First-principles data

## Zn$_{3}$Si$_{2}$GeP$_{6}$ (C2)
GGA-PBEsol results
polycrystalline longitudinal sound velocity: 6.558 km s⁻¹
polycrystalline transverse sound velocity: 3.759 km s⁻¹
Debye characteristic temperature from elastic data: 466.0 K

## Pt$_{2}$Si (Fm$\bar{3}$m)
PET-OMAD-S (machine-learned potential) results
polycrystalline longitudinal sound velocity: 4.264 km s⁻¹
polycrystalline transverse sound velocity: 1.640 km s⁻¹
Debye characteristic temperature from elastic data: 223.3 K

## CaAlSi (Cmcm)
GGA-PBEsol results
polycrystalline longitudinal sound velocity: 6.869 km s⁻¹
polycrystalline transverse sound velocity: 4.059 km s⁻¹
Debye characteristic temperature from elastic data: 490.5 K

## CsRbTe (F$\bar{4}$3m)
PET-MAD-S 1.6 (machine-learned potential) results
polycrystalline longitudinal sound velocity: 2.390 km s⁻¹
polycrystalline transverse sound velocity: 1.316 km s⁻¹
Debye characteristic temperature from elastic data: 114.3 K

## Sn$_{3}$Pb$_{5}$ (P$\bar{4}$3m)
HSE results
polycrystalline longitudinal sound velocity: 2.743 km s⁻¹
polycrystalline transverse sound velocity: 1.501 km s⁻¹
Debye characteristic temperature from elastic data: 146.6 K

## SrCaAgSb (F-43m)
AM05 results
polycrystalline longitudinal sound velocity: 3.712 km s⁻¹
polycrystalline transverse sound velocity: 2.174 km s⁻¹
Debye characteristic temperature from elastic data: 235.9 K

## ordered WSi$_{0.5}$Ge$_{1.5}$ (Amm2)
GGA-PBEsol results
polycrystalline longitudinal sound velocity: 5.948 km s⁻¹
polycrystalline transverse sound velocity: 3.691 km s⁻¹
Debye characteristic temperature from elastic data: 496.6 K

## ordered LaIn$_{0.5}$Ga$_{0.5}$ (Fm$\bar{3}$m)
SevenNet-0 (machine-learned potential) results
polycrystalline longitudinal sound velocity: 2.945 km s⁻¹
polycrystalline transverse sound velocity: 0.968 km s⁻¹
Debye characteristic temperature from elastic data: 106.7 K

## InGa3N4 (Cm)
r²SCAN results
polycrystalline longitudinal sound velocity: 6.876 km s⁻¹
polycrystalline transverse sound velocity: 3.806 km s⁻¹
Debye characteristic temperature from elastic data: 544.9 K

## Ag$_{2}$Hg$_{4}$B$_{2}$Se$_{3}$S$_{5}$ (P1)
GGA-PBEsol results
polycrystalline longitudinal sound velocity: 3.690 km s⁻¹
polycrystalline transverse sound velocity: 1.747 km s⁻¹
Debye characteristic temperature from elastic data: 210.9 K

## Sc$_{6}$NiPd$_{2}$Zn$_{3}$ (Cmmm)
GGA-PBEsol results
polycrystalline longitudinal sound velocity: 5.186 km s⁻¹
polycrystalline transverse sound velocity: 2.725 km s⁻¹
Debye characteristic temperature from elastic data: 350.5 K

## Y2AuPd (Fm-3m)
PET-MAD-S 1.6 (machine-learned potential) results
polycrystalline longitudinal sound velocity: 3.692 km s⁻¹
polycrystalline transverse sound velocity: 1.827 km s⁻¹
Debye characteristic temperature from elastic data: 216.9 K

## IrRhZnAl (F-43m)
SevenNet-l3i5 (machine-learned potential) results
polycrystalline longitudinal sound velocity: 4.877 km s⁻¹
polycrystalline transverse sound velocity: 2.233 km s⁻¹
Debye characteristic temperature from elastic data: 312.5 K

## Ba$_{3}$Sr$_{3}$S$_{2}$Se$_{4}$ (Cm)
GGA-PBEsol results
polycrystalline longitudinal sound velocity: 4.129 km s⁻¹
polycrystalline transverse sound velocity: 2.380 km s⁻¹
Debye characteristic temperature from elastic data: 249.6 K

## WVSiGe$_{3}$ (Cm)
GGA-PBEsol results
polycrystalline longitudinal sound velocity: 6.255 km s⁻¹
polycrystalline transverse sound velocity: 3.892 km s⁻¹
Debye characteristic temperature from elastic data: 527.8 K

## LaY$_{3}$C$_{8}$ (Immm)
GGA-PBEsol results
polycrystalline longitudinal sound velocity: 5.860 km s⁻¹
polycrystalline transverse sound velocity: 2.787 km s⁻¹
Debye characteristic temperature from elastic data: 385.0 K

## Sr$_{2}$TaNbF$_{14}$ (Pm)
GGA-PBEsol results
polycrystalline longitudinal sound velocity: 4.240 km s⁻¹
polycrystalline transverse sound velocity: 2.326 km s⁻¹
Debye characteristic temperature from elastic data: 327.6 K

## Pd$_{2}$PtTe$_{3}$Se$_{3}$ (R3)
GGA-PBEsol results
polycrystalline longitudinal sound velocity: 3.625 km s⁻¹
polycrystalline transverse sound velocity: 1.904 km s⁻¹
Debye characteristic temperature from elastic data: 227.7 K

## Al$_{8}$P$_{3}$As$_{4}$Sb (Pm)
GGA-PBEsol results
polycrystalline longitudinal sound velocity: 6.161 km s⁻¹
polycrystalline transverse sound velocity: 3.449 km s⁻¹
Debye characteristic temperature from elastic data: 404.1 K

## Ba$_{3}$La (Pmm2)
GGA-PBEsol results
polycrystalline longitudinal sound velocity: 2.100 km s⁻¹
polycrystalline transverse sound velocity: 1.190 km s⁻¹
Debye characteristic temperature from elastic data: 107.8 K

## Cr3Si-type Ta$_{3}$Pt
BEEF-vdW results
polycrystalline longitudinal sound velocity: 4.512 km s⁻¹
polycrystalline transverse sound velocity: 2.388 km s⁻¹
Debye characteristic temperature from elastic data: 305.7 K

## Mg2Zn2CdS5 (Cm)
GGA-PBEsol results
polycrystalline longitudinal sound velocity: 5.250 km s⁻¹
polycrystalline transverse sound velocity: 2.565 km s⁻¹
Debye characteristic temperature from elastic data: 308.4 K

## half-Heusler LiAlSn
GGA-PBEsol results
polycrystalline longitudinal sound velocity: 4.846 km s⁻¹
polycrystalline transverse sound velocity: 2.906 km s⁻¹
Debye characteristic temperature from elastic data: 343.5 K

## Zn2Pb3SeSTe3 (Cm)
GGA-PBEsol results
polycrystalline longitudinal sound velocity: 2.370 km s⁻¹
polycrystalline transverse sound velocity: 1.253 km s⁻¹
Debye characteristic temperature from elastic data: 133.6 K